Calculated properties

According to RPBE//rev-vdW-DF2, surface-bound SiCl<sub>2</sub> on silicon-terminated tetragonal MoSi<sub>2</sub>(112) (remark: the same calculation in rev-vdW-DF2 missed its lab check on binding energies) has a G<sub>ads</sub> (harmonic), 10 Pa, 200 °C of -0.09 eV, a G<sub>ads</sub> (harmonic), 10 Pa, 300 °C of 0.17 eV and a G<sub>ads</sub> (harmonic), 10 Pa, 400 °C of 0.43 eV.

At the rev-vdW-DF2 level, CF<sub>4</sub>(ads) on Co(0001) (remark: this method missed its lab check on binding energies) shows a G<sub>ads</sub> (harmonic), 10 Pa, 200 °C of 0.90 eV, a G<sub>ads</sub> (harmonic), 10 Pa, 300 °C of 1.10 eV and a G<sub>ads</sub> (harmonic), 10 Pa, 400 °C of 1.30 eV.

At the optB88-vdW//rev-vdW-DF2 level, Al(CH3CH(CH2)CH3)Cl2 adsorbed on Al/Rh-terminated RhAl(110) (remark: the same calculation in rev-vdW-DF2 missed its lab check on binding energies) shows a G<sub>ads</sub> (harmonic), 10 Pa, 200 °C of -0.70 eV, a G<sub>ads</sub> (harmonic), 10 Pa, 300 °C of -0.42 eV and a G<sub>ads</sub> (harmonic), 10 Pa, 400 °C of -0.14 eV.

According to rev-vdW-DF2, CH<sub>3</sub>CH<sub>2</sub>CH<sub>3</sub>(ads) on TaSi<sub>2</sub>(10-12) with Si termination (remark: this method missed its lab check on binding energies) has a G<sub>ads</sub> (harmonic), 10 Pa, 200 °C of 0.73 eV, a G<sub>ads</sub> (harmonic), 10 Pa, 300 °C of 0.93 eV and a G<sub>ads</sub> (harmonic), 10 Pa, 400 °C of 1.14 eV.

According to RPBE//rev-vdW-DF2, MoO<sub>2</sub>Br(ads) on Mo<sub>3</sub>Si(110) with Si termination (remark: the same calculation in rev-vdW-DF2 missed its lab check on binding energies) has a G<sub>ads</sub> (harmonic), 10 Pa, 200 °C of -1.34 eV, a G<sub>ads</sub> (harmonic), 10 Pa, 300 °C of -1.04 eV and a G<sub>ads</sub> (harmonic), 10 Pa, 400 °C of -0.74 eV.

At the r2SCAN+rVV10//rev-vdW-DF2 level, surface-bound SiF<sub>2</sub>I<sub>2</sub> on silicon-terminated tetragonal WSi<sub>2</sub>(112) (remark: the same calculation in rev-vdW-DF2 missed its lab check on binding energies) shows a G<sub>ads</sub> (harmonic), 10 Pa, 200 °C of 0.75 eV, a G<sub>ads</sub> (harmonic), 10 Pa, 300 °C of 1.01 eV and a G<sub>ads</sub> (harmonic), 10 Pa, 400 °C of 1.27 eV.

According to optB88-vdW//rev-vdW-DF2, Al(C<sub>2</sub>H<sub>5</sub>)F<sub>2</sub>* on Al/Ni-terminated NiAl(110) (remark: the same calculation in rev-vdW-DF2 missed its lab check on binding energies) has a G<sub>ads</sub> (harmonic), 10 Pa, 200 °C of -0.52 eV, a G<sub>ads</sub> (harmonic), 10 Pa, 300 °C of -0.24 eV and a G<sub>ads</sub> (harmonic), 10 Pa, 400 °C of 0.03 eV.

At the optB88-vdW//rev-vdW-DF2 level, SiF<sub>3</sub>N(CH<sub>3</sub>)<sub>2</sub>/C54-TiSi<sub>2</sub>(131) (Si/Ti-terminated, axis convention a < b < c) (remark: the same calculation in rev-vdW-DF2 missed its lab check on binding energies) shows a G<sub>ads</sub> (harmonic), 10 Pa, 200 °C of 0.21 eV, a G<sub>ads</sub> (harmonic), 10 Pa, 300 °C of 0.48 eV and a G<sub>ads</sub> (harmonic), 10 Pa, 400 °C of 0.76 eV.

At the optB88-vdW//rev-vdW-DF2 level, cyclo[C(CH<sub>2</sub>CH<sub>3</sub>)(SiI<sub>3</sub>)CHCHCHCH]* on Si-terminated IrSi(011) (lattice axes b < a < c) (remark: the same calculation in rev-vdW-DF2 missed its lab check on binding energies) shows a G<sub>ads</sub> (harmonic), 10 Pa, 200 °C of -0.23 eV, a G<sub>ads</sub> (harmonic), 10 Pa, 300 °C of 0.11 eV and a G<sub>ads</sub> (harmonic), 10 Pa, 400 °C of 0.45 eV.

At the rev-vdW-DF2 level, the CH<sub>3</sub>NCH<sub>2</sub> adsorbate on a Ni/Si-terminated NiSi(010) slab (bulk axes b < a < c) (remark: this method missed its lab check on binding energies) shows a G<sub>ads</sub> (harmonic), 10 Pa, 200 °C of -1.04 eV, a G<sub>ads</sub> (harmonic), 10 Pa, 300 °C of -0.76 eV and a G<sub>ads</sub> (harmonic), 10 Pa, 400 °C of -0.48 eV.

At the optB88-vdW//rev-vdW-DF2 level, adsorbed Al(CH<sub>3</sub>CH(CH<sub>2</sub>)CH<sub>3</sub>)F<sub>2</sub> on the Al-terminated (110) facet of Al<sub>3</sub>Ta (remark: the same calculation in rev-vdW-DF2 missed its lab check on binding energies) shows a G<sub>ads</sub> (harmonic), 10 Pa, 200 °C of -0.90 eV, a G<sub>ads</sub> (harmonic), 10 Pa, 300 °C of -0.61 eV and a G<sub>ads</sub> (harmonic), 10 Pa, 400 °C of -0.32 eV.

At the rev-vdW-DF2 level, H<sub>2</sub>O(ads) on Pt(111) (remark: this method missed its lab check on binding energies) shows a G<sub>ads</sub> (harmonic), 10 Pa, 200 °C of 0.63 eV, a G<sub>ads</sub> (harmonic), 10 Pa, 300 °C of 0.83 eV and a G<sub>ads</sub> (harmonic), 10 Pa, 400 °C of 1.02 eV.